crystal, symmetry, method, calculated band gap [eV]
Ca₄Al₂N, I4₁/amd, r2SCAN+D3(BJ)-ATM, 0.00
CuAgAl2S3Te, P1, GW (G0W0@HSE06), 2.62